First-principles data

When CaAu2In2 [I4/mmm] is calculated with MS2 (remark: doubtful: it includes the strain energy of another functional's geometry), the heat of formation is -0.50 eV atom⁻¹.
We ran HSE06 on MoN3TaW [R3, #146] and found that its heat of formation is -0.53 eV atom⁻¹.
We ran MACE-MPA-0 (machine-learned potential) on BaBi2O2S3Sr [Cm, #8] and found that its heat of formation is -1.58 eV atom⁻¹.
We ran vdW-DF3-opt2 on N8Si3Zr3 [R-3m, #166] and found that its heat of formation is -1.15 eV atom⁻¹.
When Cs2Na2HfSe3S [P1] is calculated with PBEsol, the heat of formation is -1.27 eV atom⁻¹.
We ran AM05 on Al2As4PSb3 [R3m, #160] (remark: doubtful: it includes the strain energy of another functional's geometry) and found that its heat of formation is 0.04 eV atom⁻¹.
When Ge3PdPt5 [Amm2, #38] is calculated with PET-OMat-S (machine-learned potential), the heat of formation is -0.40 eV atom⁻¹.
We ran PBEsol+D3(BJ) on BiBr2I4K2Tl [P1, #1] (remark: doubtful: it relaxed to a cell whose proportions differ from the given one's by over 8%) and found that its heat of formation is -1.39 eV atom⁻¹.
When Al2GaInP3Sb [Cm, #8] is calculated with r2SCAN, the heat of formation is -0.47 eV atom⁻¹.
We ran PBEsol on GeSiC [Imm2] and found that its heat of formation is 0.40 eV atom⁻¹.
We ran rev-vdW-DF2 on MoSSe3Ta [P3m1, #156] and found that its heat of formation is -0.80 eV atom⁻¹.
We ran r2SCAN on CsKS [R-3m, #166] and found that its heat of formation is -1.24 eV atom⁻¹.
When AgGaP2S4Se2 [P1, #1] is calculated with r2SCAN+D3(BJ), the heat of formation is -0.40 eV atom⁻¹.
When SnGeBi2S5 [R3m] is calculated with r2SCAN+rVV10, the heat of formation is -0.40 eV atom⁻¹.
We ran RPA@r2SCAN on KN3 (potassium azide) [R-3m, #166] and found that its heat of formation is -0.01 eV atom⁻¹. Experimentally, KN3 (I4/mcm) has a formation enthalpy of -0.33 kcal/mol.
When Cu3V [Pm-3m, #221] is calculated with OFR2, the heat of formation is 0.22 eV atom⁻¹.